{"formula": "(10-2) monoclinic NaAgIn2Se4 surface", "sg": "P2/c, No. 13", "xc": "r²SCAN+rVV10", "surface energy γ [J m-2]": 0.52}
{"formula": "(001) tetragonal Cr2SiO5 surface", "sg": "I41/amd, No. 141", "xc": "r²SCAN", "remark": "may be polar", "surface energy γ [J m-2]": 3.02}
{"formula": "Cd2SbAs", "sg": "Pca21", "case": "(010) surface", "xc": "r²SCAN+rVV10", "surface energy γ [J m-2]": 0.55}
{"formula": "(01-12) trigonal Ni11GaGe6O24 surface", "sg": "P-3m1, No. 164", "xc": "r²SCAN", "surface energy γ [J m-2]": 1.13}